monoclinic O₆Si₂Zr(001) slab [C2/c, no. 15], 10.2 Å thick | HSE06 | γ_surf 1.5 J m⁻²
monoclinic Al₇As₂Sb₅ [Cm, no. 8], neutral Al vacancy (site 7 of 7), relative to the pure elements, supercell of 42 atoms | HSE06 (remark: doubtful: it includes the strain energy of another functional's geometry) | defect formation energy 3.3 eV
tetragonal CoPt₃(110) slab [P4/mmm, no. 123], 7.7 Å thick | PBEsol | degree of spin polarisation around EF -23.30 % | max. atomic spin moment ms 1.988 μ_B
orthorhombic MgPd₇Te₂ [Fmmm, no. 69] | PBEsol | electronic DOS in a window of about ±0.4 eV centered on the Fermi energy 0.438 states/eV per atom
tetragonal BaFeP [P4/nmm, no. 129], neutral Fe vacancy, calculated in a cell of 24 atoms | HSE06 | electronic DOS in a window of about ±0.4 eV centered on the Fermi energy 0.476 states/eV per atom
LaSnBi2 [P4/mmm], neutral Bi-on-Sn antisite, 32-atom cell, from the pure elements | PET-OMAD-S (machine-learned potential) | defect formation energy 0.1 eV
RbMnSe2 [I-4m2], (100) surface, 5.9 Å film | PBEsol (remark: doubtful: the smearing may have much effect on the result) | magnetic moment per atom 1.0 μ_B/atom
tetragonal CuNb₆Ni(100) slab [I4/mmm, no. 139], 4.6 Å thick | r2SCAN+rVV10 (remark: doubtful) | electronic DOS in a window of about ±0.2 eV centered on the Fermi energy 0.983 states/eV per atom
hexagonal AgBa₂LiP₂(112̄0) slab [P6̄m2, no. 187], 6.7 Å thick | r2SCAN | IP 2.8 eV
Y2FeAl2Ga4 [I4/mmm] | MACE-MPA-0 (machine-learned potential) | polycrystalline shear modulus in the Voigt-Reuss-Hill approximation 41.02 GPa | modulus of elasticity (Hill average) 104.5 GPa | highest Γ-point phonon frequency of the simulation cell 315.1 cm⁻¹ | mixing enthalpy with respect to Fm3̄m Y₂FeGa₆ and Fm3̄m Y₂FeAl₆ 6.301 meV per atom | VRH Poisson's ratio 0.274
WMoGe4 [Cmmm], (010) surface, 8.2 Å film | PBEsol | electronic DOS in a window of about ±0.2 eV centered on the Fermi energy 0.752 states/eV per atom
ScAsSe [Pnma], (001) surface, 9.0 Å film | LDA | E_vac − E_CBM 4.7 eV
Nb₂Se₆Ti, Cl incorporated on the Se sublattice (next to 1 Nb and 2 Ti) in a sheet, 1 out of 18 | r2SCAN (remark: doubtful) | energy of substitution -1.4 eV
Li8Pb3 [C2/m], (110) surface, 4.0 Å film | r2SCAN+rVV10+SOC | γ_surf 0.7 J m⁻²
chalcopyrite AgAlS₂, Ti incorporated on the Al sublattice, 1 out of 8 | HSE06 | calculated HOMO-LUMO gap 2.194 eV | cell spin magnetic moment 1 μ_B | max. atomic spin moment ms 0.873 μ_B
KClF2 [R-3m], (11-20) surface, 8.6 Å film | LDA (remark: doubtful: it includes the strain energy of another functional's geometry) | γ_surf 0.2 J m⁻²